Calculated properties

We ran DFT-HSE06 on double perovskite NaLa2TaO6 and found that its computed bandgap energy is 5.7 eV.